PtNO2F6 [No. 65], at 1.5 gigapascals
functional: HSE06+D3(BJ)
remark: doubtful
calculated E_gap: 1.41 eV